* Mg₂YAu (110) (Cmcm), 12.1 Å slab: PET-OMAD-S (machine-learned potential) E_surf 1.11 J/m²
* ScGaO3 (C2/c), (001) surface, 7.9 Å film: r²SCAN E_surf 1.46 J/m²
* Pd5Ag (P4/mmm), (110) surface, 11.7 Å film: PET-MAD-S 1.6 (machine-learned potential) E_surf 1.59 J/m²
* Zr₃N₂ (11-20) (R3m), 8.0 Å slab: r²SCAN+SOC (remark: doubtful: it includes the strain energy of another functional's geometry) E_surf 2.21 J/m²
* RhCoZnAl (F-43m), (110) surface, 4.1 Å film: SevenNet-l3i5 (machine-learned potential) E_surf 1.63 J/m²
* Au₈Al (101) (I4/mmm), 14.4 Å slab: BEEF-vdW (remark: doubtful: it includes the strain energy of another functional's geometry) E_surf 0.85 J/m²
* AgSnBi (110) (I4mm), 11.9 Å slab: LDA (remark: doubtful: it includes the strain energy of another functional's geometry) E_surf 0.46 J/m²
* Tl2SeI4 (I4/mmm), (101) surface, 5.9 Å film: LDA (remark: doubtful: it includes the strain energy of another functional's geometry) E_surf 0.10 J/m²
* Fe (0001) (R-3m), 3.9 Å slab: SevenNet-0 (machine-learned potential) E_surf 1.34 J/m²; vs lab value: Fe (phase not stated): mean surface energy = 2 J/m² (solid, at elevated temperature)
* Hf₂NiC (110) (Cmcm), 6.5 Å slab: HISS (remark: doubtful: it includes the strain energy of another functional's geometry) E_surf 2.82 J/m²
* LiAg₃Cl₄ (100) (I-42m), 5.8 Å slab: PBEsol E_surf 0.29 J/m²
* monoclinic CsSnCl₃ (001) (P2₁/c), 7.7 Å slab: r²SCAN (remark: doubtful: it includes the strain energy of another functional's geometry) E_surf 0.07 J/m²